Formula  Space group  System  Method  Result  measured
Sr₂NiTaO₆  I4/m, no. 87  double counting: following, kelvin: 600  PBEsol+DMFT at 600 K, paramagnetic  PM-phase electronic gap within DMFT 0.0 eV; mass renormalisation factor within DMFT 3.9; Sommerfeld coefficient γ per formula unit from DMFT 17.1 mJ/(mol K²); maximum persistent local magnetic moment along one axis in the paramagnetic state (DMFT) 1.0 μB; maximum instantaneous local moment along a single axis (DMFT) 1.36 μB  -
Tl₂Ti₂F₉  P1, no. 1  -  r²SCAN+U  E_form -3.15 eV atom⁻¹  -
CdThBr6  P-31c  -  r²SCAN+rVV10  volume per atom 33.8 Å³ per atom  -
elemental tin  C2/m, no. 12  -  GGA-PBE  density ρ 5.48 g cm⁻³; energy relative to competing phases 37 meV/atom; cohesive energy of the solid 3.13 eV atom⁻¹; density of states at the Fermi level 0.14 per eV per atom  Sn (I41/amd): cohesive energy = 3.12 eV per atom (sublimation energy); Sn (phase not stated): density = 7.3 g/cm³ (293 K, higher of two allotrope values)